Y6AlSi2 (Immm)
functional: r2SCAN
mass per unit volume: 4.36 g/cm3
decomposition energy ΔEd (compound minus competing phases): 7 meV atom⁻¹
E_coh: 4.77 eV/atom
electronic density of states at the Fermi level N(EF): 0.61 per eV per atom

chalcopyrite CuAlS2 (I-42d)
functional: r2SCAN+rVV10
mass per unit volume: 3.54 g/cm3
decomposition energy ΔEd (compound minus competing phases): -54 meV atom⁻¹
E_coh: 4.47 eV/atom
experiment: density = 3.47 g/cm³ (chalcopyrite)

Cu3TaTe2Se2 (Cmm2)
functional: r2SCAN
mass per unit volume: 6.62 g/cm3
decomposition energy ΔEd (compound minus competing phases): 2 meV atom⁻¹
E_coh: 4.11 eV/atom

SrSCl (C2/m)
functional: r2SCAN+U
mass per unit volume: 3.18 g/cm3
decomposition energy ΔEd (compound minus competing phases): 100 meV atom⁻¹

In7Ge2 (P-31m)
functional: r2SCAN
mass per unit volume: 7.07 g/cm3
E_coh: 2.57 eV/atom
electronic density of states at the Fermi level N(EF): 0.47 per eV per atom

Sc2NiS (Cmcm)
functional: r2SCAN+rVV10
mass per unit volume: 4.41 g/cm3
decomposition energy ΔEd (compound minus competing phases): 27 meV atom⁻¹
E_coh: 5.39 eV/atom
electronic density of states at the Fermi level N(EF): 0.78 per eV per atom

KAsO3 (P2_12_12_1)
functional: r2SCAN
mass per unit volume: 3.06 g/cm3
decomposition energy ΔEd (compound minus competing phases): 10 meV atom⁻¹
E_coh: 4.11 eV/atom

SrCaF4 (Cmc21)
functional: r2SCAN+rVV10
mass per unit volume: 3.63 g/cm3
decomposition energy ΔEd (compound minus competing phases): 123 meV atom⁻¹
E_coh: 5.43 eV/atom

Sc3Sb2Se (P-3m1)
functional: r2SCAN
mass per unit volume: 5.34 g/cm3
E_coh: 4.63 eV/atom
electronic density of states at the Fermi level N(EF): 0.332 per eV per atom

Sc5GeTe5 (C2/m)
functional: vdW-DF3-opt2
mass per unit volume: 5.45 g/cm3
decomposition energy ΔEd (compound minus competing phases): 17 meV atom⁻¹
electronic density of states at the Fermi level N(EF): 0.27 per eV per atom

rhombohedral FeF3 (R-3c)
functional: r2SCAN+rVV10
mass per unit volume: 3.88 g/cm3
decomposition energy ΔEd (compound minus competing phases): -259 meV atom⁻¹
E_coh: 4.54 eV/atom
experiment: density = 3.52 g/cm³ (293 K), cohesive energy = 4.25 eV per atom (heats of formation)

HfNiSi (Pnma)
functional: r2SCAN
mass per unit volume: 10.20 g/cm3
decomposition energy ΔEd (compound minus competing phases): -45 meV atom⁻¹
E_coh: 6.16 eV/atom
electronic density of states at the Fermi level N(EF): 0.12 per eV per atom